dissociation of adsorbed HCOOH to adsorbed HCO and OH on the Ru(0001) surface with CH2CHCHCH2 preadsorbed at a coverage of 2.0 nm⁻², slab area 1.02 × 10⁻¹⁴ cm² per cell
functional: RPBE//rev-vdW-DF2
remark: any barrier to entering the layer is left out
apparent activation barrier, referenced to the gas-phase reactant: 0.51 eV